First-principles data

Calculations on rock salt GaN with Cr on 4.17% of the cation sites (stress-free, one quasi-random Ga46Cr2N48 cell) with r2SCAN+rVV10 yield an effective coordination number of gallium of 6.0, an average bond length of Ga of 2.104 Å, an effective coordination number of chromium of 6.0, an average bond length of Cr of 2.103 Å, an effective coordination number of nitrogen of 6.0 and an average bond length of N of 2.104 Å.
Calculations on a Si–vacancy defect pair (SiZn–VZn) in wurtzite ZnO (P63mc) (charge 0, C1 symmetry, local vibrational mode: the 3rd highest of 5 found about its light atoms) with PBEsol at r2SCAN's lattice (remark: its lab check passed, but had no case like this; further local modes may be missing) yield a harmonic frequency ω of 779 cm^-1.
Calculations on a surface N atom (bonded to 2 H and Si, and to Si of the adsorbate; donating an H bond to I, donating an H bond to N; level with the adsorbate-free surface's top heavy atom) beside reacted SiH2I2 (split into H2ISi (on N) and I (with no bond to the surface)) on silicon (100) surface (2×1) whose dimers each carry one hydrogen atom and one NH2 group, with all the groups on the same side of the row (adsorption density 0.85 nm⁻²) with HSE06 ΔSCF on r2SCAN+rVV10 geometries (remark: its lab check passed, but had no case like this; other products may be lower) yield a N 1s core-level binding energy (CLBE, from the surface's pre-adsorption vacuum level, aligned to one measured peak) of 404.00 eV.
With rev-vdW-DF2, we obtain for the reaction IrCl3* + Si* → IrCl2* + SiCl* on Si-terminated IrSi(011) (axes b < a < c) precovered with 7.6 Si per nm² (slab area 1.57 × 10⁻¹⁴ cm² per cell) (remark: the surface itself rearranges) a d(Ir–Cl) at the transition state for the bond being cleaved of 2.98 Å, a Cl-Si bond length in the transition state (forming bond) of 2.19 Å, an imaginary frequency of the transition state (magnitude, rigid slab) of 103 cm^-1, a Q_ads^TS (Bader, net) of -1.54 e and a ZPE(TS) − ZPE(reactant state) of -0.01 eV.
Calculations on a Cr-on-Ti substitution (CrTi) in rutile (TiO2) (charge +1, spin 1/2, about C1 symmetry, nucleus: Cr with 6 O at 1.62 to 2.25 Å, part of the defect and with the most spin) with r2SCAN on HSE06 geometries yield a net spin within the atom's Voronoi cell of 1.100 electrons.
Calculations on Re on Mo's site next to a vacancy of Mo in 2H-MoS2 (P63/mmc) (2H polytype, at the measured lattice, charge -1) with r2SCAN (remark: such values missed their lab check, which had only other elements) yield an initial-state chemical shift of the S 2p binding energy with respect to the defect-free host, averaged over 2 atoms located 1.3 Å from the center of the defect of 1.06 eV, an initial-state chemical shift of the S 2p binding energy with respect to the defect-free host, averaged over 2 atoms located 2.8 Å from the center of the defect of -0.14 eV, an initial-state Mo 3d core-level shift ΔEB with respect to the perfect crystal for the atom at 2.9 Å from the defect centre of -0.66 eV, an initial-state chemical shift of the S 2p binding energy with respect to the defect-free host, averaged over 2 atoms located 3.0 Å from the center of the defect of -1.27 eV, an initial-state chemical shift of the S 2p binding energy with respect to the defect-free host, averaged over 2 atoms located 3.6 Å from the center of the defect of -0.08 eV and an initial-state chemical shift of the S 2p binding energy with respect to the defect-free host, averaged over 2 atoms located 3.8 Å from the center of the defect of -1.21 eV.
Calculations on gaseous C2F (name: fluoroethynyl radical) with binary-encounter-Bethe (BEB) theory on G0W0 levels//ωB97X-D3(BJ) (remark: not checked against measurements) yield a total cross section for ionization by electron impact at 12 eV of 0.0293 Å², a total cross section for ionization by electron impact at 15 eV of 0.549 Å², a total cross section for ionization by electron impact at 20 eV of 1.37 Å², a total cross section for ionization by electron impact at 30 eV of 2.76 Å², a total cross section for ionization by electron impact at 50 eV of 4.12 Å² and a total cross section for ionization by electron impact at 70 eV of 4.56 Å².
Calculations on the elementary step cyclo[CH2CH2CH2CHCH2CH2CHCH]* → 1,5-COD* + H* over Pt(111) (cod: 1,5-cyclooctadiene) with optB88-vdW//rev-vdW-DF2 (remark: not checked against measurements) yield a reaction energy for separately adsorbed reactants and products of 0.10 eV.
Calculations on an O atom (bonded to 2 In and 1 Ga; 2.98 Å from the defect) at an O vacancy holding one H (charge +1; as H on metal; the missing O was bonded to 3 In and 1 Ga; nearest metals In at 2.1 Å, In at 2.1 Å, Ga at 2.4 Å, In at 2.6 Å and In at 3.6 Å) in amorphous In-Ga-O with In:Ga = 3:1 with r2SCAN (remark: such values missed their lab check; a learned potential made the glass) yield a C_Q (e²qQ/h) of ¹⁷O of 5.90 MHz and a ηQ of 0.12.
With HSE06, we obtain for a Ru-on-Ga substitution (RuGa) in AlGa3P4 (P-43m) (ordered alloy, elemental reference states for all atomic chemical potentials) (remark: a hybrid suits this metal reservoir poorly; not checked against measurements) an energy of defect formation with the Fermi level at the gap centre of 1.83 eV, a most stable charge state with the Fermi level at midgap of 0.00 e, a defect formation energy at the valence band maximum (q = +1) of 0.98 eV, a defect formation energy at the valence band maximum (q = 0) of 1.83 eV, a defect formation energy at the valence band maximum (q = -1) of 3.30 eV and a defect formation energy at the valence band maximum (q = -2) of 5.31 eV.
With HSE06, we obtain for Si on O's site in MgZnO2 (Pmc21) (an ordered alloy, on the 2a site with 2 Mg + 2 Zn neighbours at a mean 1.98 Å) a 0–0 transition energy for hole capture starting from charge state +3 of 2.46 eV, a Franck–Condon shift for hole capture at charge +3 of 1.16 eV, an average vibrational quantum for hole capture by a center of charge +3 of 50 meV, a ΔEb (classical, nonradiative hole capture, q = +3) of 0.36 eV, an emission maximum assuming radiative hole capture by a center of charge +3 of 1.30 eV and a photoluminescence linewidth at 300 K for recombination of a valence-band hole with the defect in charge state +3 of 0.66 eV.
With binary-encounter-Bethe (BEB) theory on G0W0 levels//ωB97X-D3(BJ), we obtain for gaseous ScH(vinyl)2 (name: hydridodivinylscandium) (remark: not checked against measurements) a total cross section for ionization by electron impact at 70 eV of 15.2 Å², a total cross section for ionization by electron impact at 100 eV of 14.5 Å², a total cross section for ionization by electron impact at 200 eV of 11.3 Å², a total cross section for ionization by electron impact at 500 eV of 6.57 Å² and a total cross section for ionization by electron impact at 1000 eV of 3.97 Å².
Calculations on a C-on-Sb substitution (CSb) in rhombohedral Sb2Te3 with HSE06 (remark: an unsure finite-size correction; spin-orbit coupling matters here, and is left out; a charge may not be stable; this method missed its lab check) yield a transition level ε(+1/0) measured from the VBM of 0.16 eV and a transition level ε(0/−1) measured from the VBM of 0.30 eV.
Calculations on the band of the Si-O stretch of OH bonded to Si and Ta (mixed with the Si-O stretch of OH bonded to Si; one mode per cell) at the reacting site before the step Ta-O-H* + HfCl4 → Ta-O-HfCl3* + HCl (earlier: TaCl5 binds at O-H and loses Cl as HCl, then H2O replaces the grafted group's Cl with OH, releasing HCl (four times)) on α-cristobalite SiO2(101) with 4.9 single silanols per nm² (1.6 nm² cell) with PBEsol (remark: such values missed their lab check in r2SCAN+rVV10) yield a harmonic frequency ω of 879 cm^-1.
Calculations on Cu at the Σ = 9 (114)[1-10] symmetric tilt grain boundary in bcc W (taking the place of tungsten atoms, 2.35 solute atoms per square nanometre) with PBEsol+SOC + Landauer transport (remark: the same calculation in r2SCAN missed its lab check on pure metals' clean boundaries; the functionals differ widely on the added resistance; may not be converged) yield a segregation-induced change in GB specific resistance of -0.14 fΩ m², an areal resistance of 1.46 fΩ m², a mean electron reflectivity of 54.1 % and a conductance per area from the Landauer formula of 0.3703 ×10¹⁵ S/m².
Calculations on a 5-atom Fe cluster on Co(0001) (lowest flat-lying form) with RPBE yield a minimum Fe-Fe interatomic distance in the cluster of 2.48 Å, a shortest interatomic distance to Co in the surface of 2.32 Å, a cluster charge by Bader (QTAIM) partitioning of 0.70 e, a net spin magnetization of the cluster by Hirshfeld partitioning of 15.6 μB and a cluster adhesion energy referenced to the unrelaxed gas-phase cluster in its supported shape (positive means bound) of 10.47 eV.
With r2SCAN ΔSCF on r2SCAN+rVV10 geometries, we obtain for a surface Si atom (bonded to Si and 2 Ge, and to N of the adsorbate; 0.5 Å below the adsorbate-free surface's top heavy atom) beside intact adsorbed trisilylamine on adsorbate-free (100) surface of Si0.5Ge0.5 with p(2×2)-ordered tilted dimers (adsorption density 0.82 nm⁻²) (remark: its lab check passed, but had no case like this; one random arrangement of the alloy; at best metastable, as a reacted form is lower) a Si 2p3/2 core-level binding energy (CLBE, from the surface's pre-adsorption vacuum level, aligned to one measured peak) of 104.97 eV, a Si 2p3/2 binding energy shift relative to the substrate peak of 0.76 eV, an initial-state Si 2p3/2 chemical shift referenced to the substrate signal of 0.66 eV and a Si 2p3/2 XPS shift due to final-state effects, measured from the substrate's own peak of 0.10 eV.
With r2SCAN, we obtain for a free-standing 1.14 nm thick (110) film of Cu (Fm-3m) (9 atomic layers, with 5.5 N atoms/nm² adsorbed in an ordered layer on the top face, 300 K, current along [1-10]) (remark: not checked against measurements; the adsorbed layer is unstable against desorbing as molecules) a ballistic-limit G/W of 9.34 G₀/nm, a Sharvin conductance per unit cross section GSh/A of 0.636 ×10¹⁵ S/m², a bulk-normalized ballistic conductance per area of 0.541, a ratio of electrical conductivity to that of the bulk for a common constant relaxation time of 0.264 and a ballistic conductance relative to the clean film along the same crystal direction of 0.543.
Calculations on Ti at an interstitial site (Ti_i) in Zn4SeS3 (P-43m) (ordered alloy) with DD-RSH-CAM (remark: a lower state may be missing; this method missed its lab check on levels) yield a photoluminescence linewidth at 300 K for recombination of a valence-band hole with the defect in charge state +1 of 0.31 eV.
With r2SCAN+rVV10//rev-vdW-DF2, we obtain for the AlH2(acac) fragment on mixed-terminated (Al/Ru) RuAl(110) (acac: acetylacetonate) (remark: the same calculation in rev-vdW-DF2 missed its lab check; the slab's lower magnetic state isn't used) a ΔE_ads (negative for stable adsorption) of -4.24 eV and a formation energy w.r.t. Al(s) + CH4(g) + H2O(g) + H2(g) of 0.68 eV.
With PBEsol on HSE06 geometries, we obtain for a Mn–F defect pair (Mn_Ga–F_i) in wurtzite GaN (P63mc) (charge -1, spin 2, about Cs symmetry, nucleus: Mn with 1 F at 1.82 Å and 4 N at 1.95 to 2.08 Å, part of the defect and with the most spin) (remark: not checked against measurements) a nuclear quadrupole coupling constant of ⁵⁵Mn of 15.5 MHz.
With transition-state theory on rev-vdW-DF2//r2SCAN+rVV10, we obtain for the reaction H2 → H* + H* (dissociative adsorption) on bare InP(110) facet (slab model with a 1.47 nm² lateral cell) (remark: r2SCAN+rVV10 missed its lab check on barriers) a base-10 logarithm of the per-site rate (s⁻¹, per free site) of barrier crossing from the gas at 1 Torr and 100 °C of -14.5, a base-10 logarithm of the per-site rate (s⁻¹, per free site) of barrier crossing from the gas at 1 Torr and 200 °C of -10.6, a base-10 logarithm of the per-site rate (s⁻¹, per free site) of barrier crossing from the gas at 1 Torr and 300 °C of -8.1 and a base-10 logarithm of the per-site rate (s⁻¹, per free site) of barrier crossing from the gas at 1 Torr and 400 °C of -6.2.
Calculations on an O atom (bonded to 2 In and 2 Zn; 2.49 Å from the defect) at interstitial H (charge -1; as a hydroxyl; nearest metals Zn at 2.5 Å, In at 2.6 Å, Zn at 2.9 Å, In at 2.9 Å and Zn at 3.4 Å) in amorphous In-Ga-Zn oxide (In:Ga:Zn = 1:1:4) with HSE06 on r2SCAN geometries (remark: such values missed their lab check; a learned potential made the glass; metals trap two of the electrons, and in HSE06 such forms are almost never as stable as charge +1; includes a lasting rearrangement of the glass) yield a C_Q (e²qQ/h) of ¹⁷O of -2.79 MHz.
With r2SCAN+rVV10//rev-vdW-DF2, we obtain for the sublimation 1/2 Ag2(thd)2(PEt3)2(s) → AgC17H34O2P(g) (molecular crystal, space group P-1, 2 formula units per primitive cell) (remark: the same calculation in rev-vdW-DF2 missed its lab check on differences between like compounds) a ΔH_sub(298 K) of 152.6 kJ/mol.